First-principles data

We ran PBE+D3(BJ) on HfTiBr5Cl3 (P1, No. 1) and found that its energy of mixing from HfTiCl8 and HfTiBr8 in the P2 structure is 2.005 meV/atom.